{"compound": "alpha-quartz SiO2", "space_group": "#154", "system": "substitutional C impurity at the O site complexed with a substitutional Ga impurity at the Si site, charge -1, spin 1, about C1 symmetry, nucleus: O with 2 Si at 1.61 to 1.62 Å, 3.1 Å from the atom with the most spin", "method": "DD-PBE0 on HSE06 geometries", "isotropic ¹⁷O hyperfine coupling a [MHz]": -2.97, "axial ¹⁷O hyperfine coupling b (A∥ = a + 2b) [MHz]": -1.36, "quadrupole coupling eQVzz/h of ¹⁷O [MHz]": -5.65, "net spin on the atom (in its Voronoi cell) [electrons]": 0.020}
{"compound": "monoclinic HfO2", "space_group": "#14", "system": "substitutional Cu impurity at the Hf site, charge +1, spin 1, about C1 symmetry, nucleus: O with 1 Cu at 1.84 Å and 2 Hf at 2.32 to 2.41 Å, with the most spin", "method": "HSE", "remark": "a lower, rearranged state exists; the ground state is unsure", "isotropic ¹⁷O hyperfine coupling a [MHz]": -31.9, "axial ¹⁷O hyperfine coupling b (A∥ = a + 2b) [MHz]": -63.4, "quadrupole coupling eQVzz/h of ¹⁷O [MHz]": -12.5, "field-gradient asymmetry η": 0.66, "net spin on the atom (in its Voronoi cell) [electrons]": 0.896, "net s spin on the atom (in its PAW sphere) [electrons]": 0.014}
{"compound": "sapphire (Al2O3)", "system": "interstitial Cu, charge 0, spin 1/2, about C1 symmetry, nucleus: O with 4 Al at 1.89 to 2.03 Å and 1 Cu at 2.33 Å, 3.7 Å from the atom with the most spin", "method": "HSE", "remark": "this charge is never the stable one", "isotropic ¹⁷O hyperfine coupling a [MHz]": -23.9, "axial ¹⁷O hyperfine coupling b (A∥ = a + 2b) [MHz]": -1.62, "quadrupole coupling eQVzz/h of ¹⁷O [MHz]": 2.12, "field-gradient asymmetry η": 0.61, "net spin on the atom (in its Voronoi cell) [electrons]": 0.014, "net s spin on the atom (in its PAW sphere) [electrons]": 0.002}
{"compound": "HfZrO4", "space_group": "Pc", "system": "Ge on Hf's site, polar orthorhombic phase, Hf and Zr in alternate (001) planes, charge -1, spin 1/2, about C1 symmetry, nucleus: O with 1 Hf at 2.09 Å, 2 Zr at 2.10 to 2.22 Å and 1 Ge at 2.39 Å, 2.39 Å from the atom with the most spin", "method": "r2SCAN on HSE06 geometries", "remark": "this charge is never the stable one; in a test radical the isotropic part was over 25% off the all-electron value", "isotropic ¹⁷O hyperfine coupling a [MHz]": -27.6, "axial ¹⁷O hyperfine coupling b (A∥ = a + 2b) [MHz]": -6.44}
{"compound": "wurtzite ZnO", "space_group": "P63mc", "system": "N on O's site next to interstitial Zn, charge +2, spin 1/2, about C1 symmetry, nucleus: O with 4 Zn at 1.92 to 2.02 Å, 3.22 Å from the atom with the most spin", "method": "PBEsol on HSE06 geometries", "isotropic ¹⁷O hyperfine coupling a [MHz]": -2.10, "axial ¹⁷O hyperfine coupling b (A∥ = a + 2b) [MHz]": -6.86, "quadrupole coupling eQVzz/h of ¹⁷O [MHz]": -0.93, "net spin on the atom (in its Voronoi cell) [electrons]": 0.041}
{"compound": "InGaZnO4", "space_group": "#10", "system": "substitutional W impurity at the In site complexed with a vacancy on the Zn sublattice, Ga and Zn ordered in rows, charge +2, spin 1/2, on the In site with 6 O at a mean 2.19 Å, about C1 symmetry, nucleus: O with 2 Ga at 1.86 to 2.18 Å and 2 Zn at 2.01 to 2.02 Å, 2.55 Å from the atom with the most spin", "method": "r2SCAN on HSE06 geometries", "remark": "not fully relaxed; in a test radical the isotropic part was over 25% off the all-electron value", "isotropic ¹⁷O hyperfine coupling a [MHz]": -17.1, "axial ¹⁷O hyperfine coupling b (A∥ = a + 2b) [MHz]": -18.0}
{"compound": "β-Ga2O3", "space_group": "#12", "system": "substitutional Cu impurity at the Ga site, charge +1, spin 3/2, on the Ga site with 6 O at a mean 2.00 Å, about Cs symmetry, nucleus: O with 3 Ga at 1.86 to 2.08 Å and 1 Cu at 2.03 Å, 2.03 Å from the atom with the most spin, mean of 2 alike", "method": "r2SCAN on HSE06 geometries", "remark": "in a test radical the isotropic part was over 25% off the all-electron value", "isotropic ¹⁷O hyperfine coupling a [MHz]": -17.2, "axial ¹⁷O hyperfine coupling b (A∥ = a + 2b) [MHz]": -7.97}
{"compound": "rutile TiO2", "space_group": "P42/mnm", "system": "Ga on Ti's site, charge +1, spin 1, about Cs symmetry, nucleus: O with 3 Ti at 1.92 to 2.09 Å, 2.71 Å from the atom with the most spin, mean of 2 alike", "method": "DD-PBE0 on HSE06 geometries", "isotropic ¹⁷O hyperfine coupling a [MHz]": -5.98, "axial ¹⁷O hyperfine coupling b (A∥ = a + 2b) [MHz]": 3.42, "quadrupole coupling eQVzz/h of ¹⁷O [MHz]": -1.68, "net spin on the atom (in its Voronoi cell) [electrons]": 0.076}